{"compound": "Cr3Si-type Ti3Pt", "method": "r2SCAN", "remark": "the magnetic order is undecided", "maximum local magnetic moment [μB]": 0.42, "magnetization [T]": 0.09, "abs(P(EF)) [%]": 3, "energetic preference for ferromagnetism over the lowest-lying alternative ordering [meV per magnetic atom]": -8}
{"compound": "Ta2VC3", "space_group": "P-3m1", "method": "r2SCAN", "maximum local magnetic moment [μB]": 0.69, "magnetization [T]": 0.00, "abs(P(EF)) [%]": 0.00, "energetic preference for ferromagnetism over the lowest-lying alternative ordering [meV per magnetic atom]": -26}
{"compound": "Y3N2", "space_group": "R-3m, rhombohedral", "method": "r2SCAN", "remark": "the magnetic order is undecided", "maximum local magnetic moment [μB]": 0.10, "magnetization [T]": 0.02, "energetic preference for ferromagnetism over the lowest-lying alternative ordering [meV per magnetic atom]": 2}
{"compound": "CoOs3", "space_group": "I4/mmm, tetragonal", "method": "r2SCAN", "remark": "the magnetic order is undecided", "maximum local magnetic moment [μB]": 2.02, "magnetization [T]": 0.00, "abs(P(EF)) [%]": 0.00, "energetic preference for ferromagnetism over the lowest-lying alternative ordering [meV per magnetic atom]": -36}
{"compound": "Gd3InO6", "space_group": "Ia-3", "method": "r2SCAN", "maximum local magnetic moment [μB]": 6.85, "magnetization [T]": 0.00, "energetic preference for ferromagnetism over the lowest-lying alternative ordering [meV per magnetic atom]": -5}
{"compound": "CaV3O6", "space_group": "P21/c, monoclinic", "method": "r²SCAN+U", "remark": "the magnetic order is undecided", "maximum local magnetic moment [μB]": 1.48, "magnetization [T]": 0.54, "energetic preference for ferromagnetism over the lowest-lying alternative ordering [meV per magnetic atom]": -1}
{"compound": "Ce2PH4", "space_group": "R-3m, rhombohedral", "method": "r²SCAN+D4", "remark": "the magnetic order is undecided", "maximum local magnetic moment [μB]": 0.51, "magnetization [T]": 0.13, "abs(P(EF)) [%]": 100, "energetic preference for ferromagnetism over the lowest-lying alternative ordering [meV per magnetic atom]": 4}
{"compound": "CoNi7", "space_group": "Fm-3m, cubic", "method": "r2SCAN", "maximum local magnetic moment [μB]": 1.96, "magnetization [T]": 0.95, "abs(P(EF)) [%]": 72}
{"compound": "Co2CrGa", "space_group": "Fm-3m, cubic", "method": "r2SCAN", "maximum local magnetic moment [μB]": 1.65, "magnetization [T]": 0.79, "abs(P(EF)) [%]": 66, "energetic preference for ferromagnetism over the lowest-lying alternative ordering [meV per magnetic atom]": 5, "measured": "saturation moment per atom = 0.752 μB (at 4.2 or 5 K)"}
{"compound": "Nb6FeAl", "space_group": "Pm-3, cubic", "method": "r2SCAN", "maximum local magnetic moment [μB]": 2.44, "magnetization [T]": 0.00, "abs(P(EF)) [%]": 0.00, "energetic preference for ferromagnetism over the lowest-lying alternative ordering [meV per magnetic atom]": -72}
{"compound": "MgMnF5", "space_group": "C2/c, monoclinic", "method": "r²SCAN+U", "maximum local magnetic moment [μB]": 3.26, "magnetization [T]": 0.00, "energetic preference for ferromagnetism over the lowest-lying alternative ordering [meV per magnetic atom]": -1}
{"compound": "CaMg14MnO16", "space_group": "P4/mmm, tetragonal", "method": "r²SCAN+U", "maximum local magnetic moment [μB]": 4.18, "magnetization [T]": 0.00, "energetic preference for ferromagnetism over the lowest-lying alternative ordering [meV per magnetic atom]": -24}
{"compound": "EuIr2Si2", "space_group": "I4/mmm, tetragonal", "method": "r2SCAN", "remark": "the magnetic order is undecided", "maximum local magnetic moment [μB]": 6.68, "magnetization [T]": 0.00, "abs(P(EF)) [%]": 0.00, "energetic preference for ferromagnetism over the lowest-lying alternative ordering [meV per magnetic atom]": -1}
{"compound": "YFeSi", "space_group": "P4/nmm", "method": "r2SCAN", "maximum local magnetic moment [μB]": 2.76, "magnetization [T]": 0.63, "abs(P(EF)) [%]": 20, "energetic preference for ferromagnetism over the lowest-lying alternative ordering [meV per magnetic atom]": 7}
{"compound": "Ti2NbCo3", "space_group": "Imma, orthorhombic", "method": "r2SCAN", "maximum local magnetic moment [μB]": 1.52, "magnetization [T]": 0.53, "abs(P(EF)) [%]": 58, "energetic preference for ferromagnetism over the lowest-lying alternative ordering [meV per magnetic atom]": 74}
{"compound": "Fe5Co6Al", "space_group": "P-3m1, trigonal", "method": "r2SCAN", "maximum local magnetic moment [μB]": 3.09, "magnetization [T]": 2.11, "abs(P(EF)) [%]": 44, "energetic preference for ferromagnetism over the lowest-lying alternative ordering [meV per magnetic atom]": 60}
{"compound": "NdCrO3 (neodymium chromite)", "space_group": "Pnma, orthorhombic", "method": "r²SCAN+U", "remark": "4f moments left out", "maximum local magnetic moment [μB]": 2.38, "magnetization [T]": 0.00, "energetic preference for ferromagnetism over the lowest-lying alternative ordering [meV per magnetic atom]": -46, "measured": "ordered moment = 2.55 μB (for Cr, 4.2 K)"}
{"compound": "MnSn4", "space_group": "I4/mmm, tetragonal", "method": "r2SCAN", "maximum local magnetic moment [μB]": 3.80, "magnetization [T]": 0.33, "abs(P(EF)) [%]": 9, "energetic preference for ferromagnetism over the lowest-lying alternative ordering [meV per magnetic atom]": 32}
{"compound": "Sr2Co(BO3)2", "space_group": "C2/m, monoclinic", "method": "r2SCAN", "maximum local magnetic moment [μB]": 2.57, "magnetization [T]": 0.00, "energetic preference for ferromagnetism over the lowest-lying alternative ordering [meV per magnetic atom]": -11}
{"compound": "Nd5CuBi3", "space_group": "P63/mcm, hexagonal", "method": "r²SCAN+rVV10", "remark": "4f moments left out; the magnetic order is undecided", "maximum local magnetic moment [μB]": 0.08, "magnetization [T]": 0.04, "abs(P(EF)) [%]": 6, "energetic preference for ferromagnetism over the lowest-lying alternative ordering [meV per magnetic atom]": 2}
{"compound": "ScTiSn", "space_group": "P4/nmm, tetragonal", "method": "r²SCAN+rVV10", "maximum local magnetic moment [μB]": 0.80, "magnetization [T]": 0.00, "abs(P(EF)) [%]": 0.00, "energetic preference for ferromagnetism over the lowest-lying alternative ordering [meV per magnetic atom]": -5}
{"compound": "Sm2MnTiO6", "space_group": "P21/c, monoclinic", "method": "r²SCAN+U", "remark": "4f moments left out", "maximum local magnetic moment [μB]": 4.17, "magnetization [T]": 0.00, "energetic preference for ferromagnetism over the lowest-lying alternative ordering [meV per magnetic atom]": -3}
{"compound": "MnCoAl2", "space_group": "P4/mmm, tetragonal", "method": "r2SCAN", "maximum local magnetic moment [μB]": 2.90, "magnetization [T]": 0.60, "abs(P(EF)) [%]": 10, "energetic preference for ferromagnetism over the lowest-lying alternative ordering [meV per magnetic atom]": 58}
{"compound": "Mn12Os17", "space_group": "I-43m, cubic", "method": "r2SCAN", "maximum local magnetic moment [μB]": 2.89, "magnetization [T]": 0.00, "abs(P(EF)) [%]": 0.00, "energetic preference for ferromagnetism over the lowest-lying alternative ordering [meV per magnetic atom]": -305}
{"compound": "LuMn6AlGe5", "space_group": "P6mm, hexagonal", "method": "r2SCAN", "remark": "the magnetic order is undecided", "maximum local magnetic moment [μB]": 2.64, "magnetization [T]": 0.00, "abs(P(EF)) [%]": 0.00, "energetic preference for ferromagnetism over the lowest-lying alternative ordering [meV per magnetic atom]": -3}
{"compound": "Ca4MnFe3O10", "space_group": "P21/c, monoclinic", "method": "r²SCAN+U", "remark": "the magnetic order is undecided", "maximum local magnetic moment [μB]": 3.86, "energetic preference for ferromagnetism over the lowest-lying alternative ordering [meV per magnetic atom]": -160}
{"compound": "Mn2AlSi2", "space_group": "C2/m, monoclinic", "method": "r2SCAN", "maximum local magnetic moment [μB]": 2.02, "magnetization [T]": 0.71, "abs(P(EF)) [%]": 27}
{"compound": "ThMnCo4", "space_group": "Cmmm, orthorhombic", "method": "r2SCAN", "maximum local magnetic moment [μB]": 3.56, "magnetization [T]": 1.19, "abs(P(EF)) [%]": 58, "energetic preference for ferromagnetism over the lowest-lying alternative ordering [meV per magnetic atom]": 77}
{"compound": "GdCdGa", "space_group": "P-62m, hexagonal", "method": "r2SCAN", "remark": "the magnetic order is undecided", "maximum local magnetic moment [μB]": 7.17, "magnetization [T]": 0.00, "abs(P(EF)) [%]": 0.00, "energetic preference for ferromagnetism over the lowest-lying alternative ordering [meV per magnetic atom]": -24}
{"compound": "Ca3MnN3", "space_group": "Cmcm, orthorhombic", "method": "r2SCAN", "maximum local magnetic moment [μB]": 1.56, "magnetization [T]": 0.00, "energetic preference for ferromagnetism over the lowest-lying alternative ordering [meV per magnetic atom]": -33}
{"compound": "CsW(PO4)2", "space_group": "C2/m, monoclinic", "method": "r2SCAN", "remark": "the magnetic order is undecided", "maximum local magnetic moment [μB]": 0.45, "magnetization [T]": 0.06, "energetic preference for ferromagnetism over the lowest-lying alternative ordering [meV per magnetic atom]": 0.0}
{"compound": "NdCoSi", "space_group": "P4/nmm, tetragonal", "method": "r2SCAN", "remark": "4f moments left out", "maximum local magnetic moment [μB]": 0.87, "magnetization [T]": 0.00, "abs(P(EF)) [%]": 0.00, "energetic preference for ferromagnetism over the lowest-lying alternative ordering [meV per magnetic atom]": -11}